Task: estimate the rev-vdW-DF2 result for RhH(PF₃)₃(ads) → RhH(PF₃)₂(ads) + PF₃(ads) on RhSi(011) with Si termination, MnP structure type, axes b < a < c.
Answer: TS Rh···P distance (bond cleavage) 3.63 Å, magnitude of the TS imaginary frequency with the slab atoms held fixed 47 1/cm, Bader charge on the adsorbate in the transition state (net) -0.42 e and E_ZPE(TS) − E_ZPE(IS) -0.02 eV